Calculated properties

r2SCAN+rVV10 run on W(110) (clean surface), reaction HfCl4 → HfCl3* + Cl* at a full inhibitor layer of ethanethiol (bound by EtSH → C2H5S* + ½ H2; 6.1 per nm²), in-plane cell area 1.48 nm² (remark: an unconfirmed saddle; other bonds change too; the inhibitors move aside, over an unknown barrier) finished: reacting Hf···Cl separation at the transition state = 3.37 Å, reacting Cl···W separation at the transition state = 3.43 Å
r2SCAN+rVV10 run on Ru(0001) (clean surface), reaction HfCl4 → HfCl3* + Cl* at a full inhibitor layer of benzotriazole (bound by benzotriazole → C6H5N3*; 1.9 per nm²), less one molecule per cell,, in-plane cell area 1.57 nm² finished: reacting Hf···Cl separation at the transition state = 3.16 Å, reacting Cl···Ru separation at the transition state = 2.53 Å
r2SCAN+rVV10 run on Cu(111) (clean surface), reaction HfCl4 → HfCl3* + Cl* at a full inhibitor layer of pyridine (bound by pyridine → C5H4N* + ½ H2; 4.7 per nm²), less one molecule per cell,, in-plane cell area 1.48 nm² (remark: the inhibitors move aside, over an unknown barrier) finished: reacting Hf···Cl separation at the transition state = 4.37 Å, reacting Cl···Cu separation at the transition state = 3.11 Å